Calculated properties

Q: What does transition-state theory on optB88-vdW//r²SCAN+rVV10 (no better than guessing on published processes) give for the initial uptake of bis(cyclopentadienyl)cobalt after the inhibitor aniline (100 Pa; a layer with a one-molecule gap in each cell wherever it stays) on clean Cu(111) vs. SiOCH modelled as methylated a-SiO2 with 2.8 Si-CH3/nm² and 1.4 OH/nm² (precursor pressure of 10 Pa) (remark: r2SCAN+rVV10 missed its lab check on sticking probabilities; first steps on ideal surfaces, not a film's selectivity; one patch of a glass that a learned potential made; the slab may have a lower form; this approach missed its lab check on selectivity; uptake on Cu(111) is rough; uptake on SiOCH is rough)?
A: The log10 of the uptake rate on Cu(111) over that on SiOCH (150 °C) is 6.9, the log10 of the uptake rate on Cu(111) over that on SiOCH (250 °C) is 4.5 and the log10 of the uptake rate on Cu(111) over that on SiOCH (350 °C) is 3.0.